amorphous In-Zn-O with In:Zn = 1:3, O atom (of those within 4 Å) whose 1s level changes most at an O vacancy (charge 0); r2SCAN with a full core hole (remark: such values missed their lab check; a learned potential made the glass; most sites may ionize in a larger cell; some sites aren't minima in HSE06; some sites include a lasting rearrangement of the glass); change in centroid energy of an atom's O K-edge absorption on introducing the defect, averaged over the 11 sites with a first coordination shell of 1 In and 3 Zn -0.01 eV; O K-edge XAS centroid shift versus the same atom in the defect-free cell, averaged over 7 sites with 4 Zn neighbours -0.06 eV
amorphous In-Zn oxide (In:Zn = 1:1), O atom (of those within 4 Å) whose 1s level changes most at an O vacancy (charge +2); LAK with a full core hole on r2SCAN geometries (remark: such values missed their lab check; a learned potential made the glass; some sites aren't minima in HSE06; some sites include a lasting rearrangement of the glass); ⟨ΔE$_{centroid}$⟩ (O K-edge XAS, same atom with defect minus without, mean over 32 sites) -0.07 eV; O K-edge XANES centroid shift vs. the same atom without the defect (min of 32 sites) -0.76 eV; defect-induced shift of the O K-edge XAS centroid for the same atom (highest of 32 sites) 0.35 eV; standard deviation (1σ) of the O K-edge absorption centroid shift over 32 sites 0.25 eV; change in centroid energy of an atom's O K-edge absorption on introducing the defect, averaged over the 9 sites with a first coordination shell of 2 In and 2 Zn -0.07 eV; O K-edge XAS centroid shift versus the same atom in the defect-free cell, averaged over 4 sites with 3 In neighbours 0.11 eV